Ca2RhPt3Si4 (P-4m2, tetragonal), neutral Pt vacancy defect (4-fold site), 40-site supercell by DFT-LDA => density of states within about 0.4 eV of the Fermi energy 0.428 states/eV per atom
modified-fluorite RuO2, substitutional S impurity at the O site, 1 in every 32 substituted by HSE06 hybrid DFT => density of states within about 0.4 eV of the Fermi energy 0.290 states/eV per atom
CaCuAl (P31m, trigonal), substitutional Ga impurity at the Al site, 1 in every 9 substituted by OFR2 => density of states within about 0.4 eV of the Fermi energy 0.528 states/eV per atom
Sr2RhCoSi2 (P-4m2), Pb substituting for Si, 12.5% Pb by r2SCAN meta-GGA => density of states within about 0.4 eV of the Fermi energy 0.526 states/eV per atom
orthorhombic PtSi by r2SCAN+SOC => density of states within about 0.4 eV of the Fermi energy 0.231 states/eV per atom
Zr2Ti2VN5 (R-3m, rhombohedral), neutral vanadium vacancy defect, 40-site supercell by DFT (PBEsol) => density of states within about 0.4 eV of the Fermi energy 0.416 states/eV per atom
Ba3Hf2MoO9 (P-3m1, trigonal) by SCAN+rVV10 => density of states within about 0.4 eV of the Fermi energy 0.188 states/eV per atom, spin polarisation near the Fermi level 99.87 %, maximum local spin moment 1.596 μ_B
Ba2TiNbO6 (Fm-3m) by MGGAC (remark: doubtful) => density of states within about 0.4 eV of the Fermi energy 0.213 states/eV per atom
Pd6Au5Al (Immm) by optPBE-vdW => density of states within about 0.4 eV of the Fermi energy 0.405 states/eV per atom
HfTaSe (P4/nmm, tetragonal), neutral Se self-interstitial, 24-site supercell by rVV10 => density of states within about 0.4 eV of the Fermi energy 0.372 states/eV per atom
Sr2Ga6Al7Si (Immm, orthorhombic), near configuration by r2SCAN meta-GGA => density of states within about 0.4 eV of the Fermi energy 0.271 states/eV per atom, defect–defect interaction energy (negative if attractive) 0.221 eV
Sc4RuAg3 (P4/mmm, tetragonal), neutral Sc vacancy defect (13-fold site), 32-site supercell by DFT (PBEsol) => density of states within about 0.4 eV of the Fermi energy 0.846 states/eV per atom
Fe2NiAs (I4/mmm, tetragonal) by r2SCAN meta-GGA => density of states within about 0.4 eV of the Fermi energy 0.414 states/eV per atom, spin polarisation near the Fermi level -17.16 %, maximum local spin moment 2.888 μ_B
Nb2AsP (Cm, monoclinic) by DFT-LDA => density of states within about 0.4 eV of the Fermi energy 0.296 states/eV per atom
TiNb8 (I4/mmm), Mo substituting for Nb (next to 6 Nb and 2 Ti), 1 in 24 by HSE06 hybrid DFT => density of states within about 0.4 eV of the Fermi energy 1.127 states/eV per atom
Ti4C3S (P6_3/mmc, hexagonal), substitutional N impurity at the C site (site 2 of 2), x_N = 16.7% by TM => density of states within about 0.4 eV of the Fermi energy 0.359 states/eV per atom
VMoSi2Ge2 (Aem2, orthorhombic) by DFT (PBEsol) => density of states within about 0.4 eV of the Fermi energy 0.338 states/eV per atom, Hill-averaged shear modulus G_H 144.0 GPa, Hill-averaged Young's modulus 341.7 GPa, highest Γ-point phonon frequency of the simulation cell 354.2 cm⁻¹, mixing energy relative to VMoGe4 and VMoSi4 in the Cmme structure 26.60 meV atom⁻¹, VRH Poisson's ratio 0.186
PdPt3Ge2 (Pmc2_1, orthorhombic) by DFT-LDA => density of states within about 0.4 eV of the Fermi energy 0.206 states/eV per atom
Pd4GaAl3 (R3) by r2SCAN+rVV10+SOC => density of states within about 0.4 eV of the Fermi energy 0.260 states/eV per atom
Ba2Sr3InGa5 (P-6m2, hexagonal), substitutional La impurity at the Sr site (14-fold site), 1 in every 12 substituted by r2SCAN+SOC => density of states within about 0.4 eV of the Fermi energy 0.540 states/eV per atom
Hf5ScRu4Ga2 (I4/mmm, tetragonal) by rev-vdW-DF2 => density of states within about 0.4 eV of the Fermi energy 0.497 states/eV per atom
CaNi2Ga (P6_3/mmc, hexagonal), neutral Ni-on-Ga antisite, 32-site supercell by revTPSS => density of states within about 0.4 eV of the Fermi energy 0.674 states/eV per atom
TiVMo2N4 (P3m1) by mBEEF => density of states within about 0.4 eV of the Fermi energy 0.504 states/eV per atom
Co4InSe8 (F-43m, cubic), neutral In-on-Co antisite, 26-site supercell by r2SCAN meta-GGA => density of states within about 0.4 eV of the Fermi energy 0.545 states/eV per atom